Computed values

According to MS-PBEl, La₄Cu₃Zn (space group P4/mmm, tetragonal) (P = 8 GPa) has a volume of 21.8 Å³/atom.

According to PET-MAD-S 1.6+D3(BJ) (machine-learned potential), Sr₂TeH₂ (space group I4/mmm, tetragonal) (remark: without LO-TO splitting) has a highest zone-center phonon frequency of 951 cm-1.

At the M06-2X level, GeSSe (space group I2₁2₁2₁, orthorhombic) shows a calculated smallest direct gap of 5.719 eV.

According to optB86b-vdW, Ca₃CuSn₂ (space group P4/mmm, tetragonal) (remark: doubtful: it includes the strain energy of another functional's geometry) has a formation energy of -0.50 eV/atom.

At the rev-vdW-DF2 level, delta-NbNi₃ shows a density of states within about 0.2 eV of the Fermi level of 0.667 states/eV per atom.

At the optB88-vdW level, C54-TiSi₂ ((100)-plane biaxial strain: +1.6%) shows a density of states within about 0.2 eV of the Fermi level of 0.391 states/eV per atom.

At the DFT (PBEsol) level, NaGaI₄ (space group I-4, tetragonal) shows a volume of 44.4 Å³/atom.

At the DFT (PBEsol) level, ordered Rb₀.₅Na₀.₂₅K₀.₂₅H (space group Cmmm, orthorhombic) (remark: doubtful) shows a hole mass (harmonic mean over directions) of 0.943 m_e.

When CuInSe2 (chalcopyrite, I-42d) is measured, the bulk modulus is 48 GPa. According to DFT (PBEsol), CuInSe2 (space group P-4m2) has a bulk modulus of 64 GPa.

According to PBEsol on HSE06 bands with spin–orbit coupling, ordered Ga₀.₅Al₀.₅BN₂ (space group Pm, monoclinic) ((010)-plane biaxial strain: +1.5%) has an electron mobility at 300 K (mean over directions) of 46.06 cm²/(V s), an electron mobility at 300 K (in the strained plane, on average) of 56.56 cm²/(V s), an electron mobility at 300 K (normal to the strained plane) of 25.08 cm²/(V s), a hole mobility at 300 K (mean over directions) of 107.4 cm²/(V s), a hole mobility at 300 K (in the strained plane, on average) of 37.99 cm²/(V s) and a hole mobility at 300 K (normal to the strained plane) of 246.1 cm²/(V s).

At the PET-OMat-S (machine-learned potential) level, HgIn4Sb4S (space group R3m) shows a volume of 34.9 Å³/atom.

At the DFT (r2SCAN) level, Al₂PAsO₈ (space group Cmmm, orthorhombic) (cell parameters taken from Al₂PSbO₈) shows a lowest optical phonon at the zone centre (negative if imaginary) of 204.4 cm⁻¹, a mean electronic relative permittivity of 3.775 and a long-wavelength refractive index (mean over directions) of 1.943.